Computed values

According to HSE06 with spin–orbit coupling, electrons in silver zinc tin sulfide (#82) has a S (300 K, doping 1e+18 cm⁻³) of -280 μV K⁻¹, a S (300 K, doping 1e+19 cm⁻³) of -112 μV K⁻¹ and a S (300 K, doping 1e+20 cm⁻³) of -30 μV K⁻¹. At the HSE06 with spin–orbit coupling level, electrons in TiCoRuAl (#216) shows a S (300 K, doping 1e+18 cm⁻³) of -666 μV K⁻¹, a S (300 K, doping 1e+19 cm⁻³) of -467 μV K⁻¹, a S (300 K, doping 1e+20 cm⁻³) of -270 μV K⁻¹ and a S (300 K, doping 1e+21 cm⁻³) of -89 μV K⁻¹. According to r2SCAN with spin–orbit coupling, electrons in cubic calcium titanium oxide (#221) has a S (300 K, doping 1e+18 cm⁻³) of -593 μV K⁻¹, a S (300 K, doping 1e+19 cm⁻³) of -396 μV K⁻¹, a S (300 K, doping 1e+20 cm⁻³) of -209 μV K⁻¹ and a S (300 K, doping 1e+21 cm⁻³) of -75 μV K⁻¹. According to r2SCAN with spin–orbit coupling, holes in BiN2F3 (#11) has a S (300 K, doping 1e+18 cm⁻³) of 720 μV K⁻¹, a S (300 K, doping 1e+19 cm⁻³) of 521 μV K⁻¹, a S (300 K, doping 1e+20 cm⁻³) of 322 μV K⁻¹ and a S (300 K, doping 1e+21 cm⁻³) of 124 μV K⁻¹. At the HSE06 with spin–orbit coupling level, electrons in Ba2MgS3 (#62) shows a S (300 K, doping 1e+18 cm⁻³) of -401 μV K⁻¹, a S (300 K, doping 1e+19 cm⁻³) of -210 μV K⁻¹ and a S (300 K, doping 1e+20 cm⁻³) of -65 μV K⁻¹. According to HSE06 with spin–orbit coupling, electrons in alpha-quartz germania (#152) has a S (300 K, doping 1e+18 cm⁻³) of -380 μV K⁻¹, a S (300 K, doping 1e+19 cm⁻³) of -192 μV K⁻¹ and a S (300 K, doping 1e+20 cm⁻³) of -58 μV K⁻¹. At the r2SCAN with spin–orbit coupling level, holes in BaHfOS2 (#123) shows a S (300 K, doping 1e+18 cm⁻³) of 625 μV K⁻¹, a S (300 K, doping 1e+19 cm⁻³) of 430 μV K⁻¹, a S (300 K, doping 1e+20 cm⁻³) of 252 μV K⁻¹ and a S (300 K, doping 1e+21 cm⁻³) of 104 μV K⁻¹. According to r2SCAN with spin–orbit coupling, holes in Ga2Ge2O7 (#14) has a S (300 K, doping 1e+18 cm⁻³) of 780 μV K⁻¹, a S (300 K, doping 1e+19 cm⁻³) of 582 μV K⁻¹, a S (300 K, doping 1e+20 cm⁻³) of 384 μV K⁻¹ and a S (300 K, doping 1e+21 cm⁻³) of 191 μV K⁻¹.